Crystal  Symmetry  Functional  Result
Zr6As2N  No. 12  r2SCAN meta-GGA  nearest neighbours (Zr–N) 2.25 Å; nearest neighbours (Zr–As) 2.74 Å
strontium gold nitride Sr12Au6N  No. 148  r2SCAN meta-GGA  nearest neighbours (Sr–N) 2.66 Å; nearest neighbours (Sr–Au) 3.03 Å
Ti-Nb-Mo compound Ti3Nb2Mo2  No. 12  r2SCAN meta-GGA  nearest neighbours (Ti–Mo) 2.70 Å; nearest neighbours (Nb–Mo) 2.77 Å
barium silver titanium fluoride BaAg2TiF8  No. 10  r2SCAN meta-GGA  nearest neighbours (Ti–F) 1.87 Å; nearest neighbours (Ag–F) 2.37 Å; nearest neighbours (Ba–F) 2.61 Å
Zr-Ir-Al compound ZrIr3Al2  No. 123  r2SCAN meta-GGA  nearest neighbours (Ir–Al) 2.58 Å; nearest neighbours (Zr–Ir) 2.88 Å
Ba-Ni-Ga compound BaNi2Ga2  No. 70  r2SCAN meta-GGA  nearest neighbours (Ni–Ga) 2.37 Å; nearest neighbours (Ba–Ni) 3.43 Å
uranium plutonium hafnium nitride UPu2HfN4  No. 10  r2SCAN meta-GGA  nearest neighbours (Hf–N) 2.24 Å; nearest neighbours (U–N) 2.31 Å; nearest neighbours (Pu–N) 2.51 Å
Sc-Pd-Au compound ScPd4Au5  No. 2  r2SCAN meta-GGA  nearest neighbours (Sc–Pd) 2.77 Å; nearest neighbours (Pd–Au) 2.80 Å; nearest neighbours (Au–Au) 2.84 Å
lithium copper selenide LiCu2Se2  No. 164  r2SCAN meta-GGA  nearest neighbours (Cu–Se) 2.43 Å; nearest neighbours (Li–Se) 2.78 Å
rubidium lanthanum neptunium oxide Rb3LaNp2O9  No. 164  r²SCAN+U  nearest neighbours (Np–O) 2.01 Å; nearest neighbours (La–O) 2.40 Å; nearest neighbours (Rb–O) 3.06 Å
sodium bismuth selenide Na5BiSe4  No. 71  r²SCAN+rVV10  nearest neighbours (Na–Se) 2.78 Å; nearest neighbours (Bi–Se) 2.99 Å
potassium calcium scandium bromide KCaScBr6  No. 163  r²SCAN+rVV10  nearest neighbours (Sc–Br) 2.66 Å; nearest neighbours (Ca–Br) 2.87 Å; nearest neighbours (K–Br) 3.22 Å
Ag-Sn compound Ag3Sn  No. 221  r2SCAN meta-GGA  nearest neighbours (Ag–Ag) 2.99 Å; nearest neighbours (Ag–Sn) 2.99 Å
Fe4Rh2Pd3  P-3m1  r2SCAN meta-GGA  nearest neighbours (Fe–Fe) 2.46 Å; nearest neighbours (Fe–Pd) 2.49 Å; nearest neighbours (Fe–Rh) 2.52 Å
cesium calcium copper chloride CsCa3Cu4Cl12  No. 155  r²SCAN+U+rVV10  nearest neighbours (Cu–Cl) 2.19 Å; nearest neighbours (Ca–Cl) 2.67 Å; nearest neighbours (Cs–Cl) 3.36 Å
Ba-Mg-Pd compound BaMg11Pd  No. 12  r2SCAN meta-GGA  nearest neighbours (Mg–Pd) 2.79 Å; nearest neighbours (Mg–Mg) 2.86 Å; nearest neighbours (Ba–Mg) 3.67 Å
Np2Au3Al4Si2  Cmmm  r2SCAN meta-GGA  nearest neighbours (Si–Si) 2.41 Å; nearest neighbours (Au–Si) 2.44 Å; nearest neighbours (Au–Al) 2.57 Å; nearest neighbours (Np–Si) 3.10 Å
barium silver osmium bromide BaAg2OsBr8  No. 2  r²SCAN+rVV10  nearest neighbours (Os–Br) 2.45 Å; nearest neighbours (Ag–Br) 2.79 Å; nearest neighbours (Ba–Br) 3.22 Å
yttrium gallium sulfide Y5GaS9  No. 2  r²SCAN+rVV10  nearest neighbours (Ga–S) 2.25 Å; nearest neighbours (Y–S) 2.67 Å
niobium platinum sulfide Nb2Pt3S8  No. 55  r2SCAN meta-GGA  nearest neighbours (Pt–S) 2.32 Å; nearest neighbours (Nb–S) 2.46 Å
Sc-Rh-Pd-Sn compound Sc4Rh2PdSn  No. 166  r2SCAN meta-GGA  nearest neighbours (Sc–Pd) 2.74 Å; nearest neighbours (Sc–Rh) 2.79 Å; nearest neighbours (Sc–Sn) 2.93 Å
titanium gold nitride Ti3AuN  No. 221  r2SCAN meta-GGA  nearest neighbours (Ti–N) 2.06 Å; nearest neighbours (Ti–Au) 2.91 Å
sodium protactinium neptunium selenide NaPaNpSe4  No. 74  r²SCAN+rVV10  nearest neighbours (Na–Se) 2.83 Å; nearest neighbours (Pa–Se) 2.85 Å; nearest neighbours (Np–Se) 2.93 Å
Sr-Rh-Ga compound Sr2RhGa3  No. 194  r2SCAN meta-GGA  nearest neighbours (Ga–Ga) 2.66 Å; nearest neighbours (Rh–Ga) 2.69 Å; nearest neighbours (Sr–Ga) 3.21 Å